According to HSE06@PBE, tetragonal RbCsH2 [P4/mmm] (+2.4% biaxial strain in the (110) plane, other dimensions held) has a theoretical smallest direct gap of 3.821 eV.